When H/Mo(211) (single adatom) is calculated with r2SCAN+rVV10 (remark: the slab's magnetism may be an artefact), the nearest-neighbour distance to Mo at the saddle point for the most facile hop is 1.85 Å, the vertical distance above the clean surface's outermost atom at the saddle of the minimum-barrier hop is 0.65 Å, the Bader charge in the transition state (TS) of the easiest hop is -0.44 e and the absolute Hirshfeld spin moment of the adatom at the saddle point of the easiest hop is 0.00 Bohr magnetons.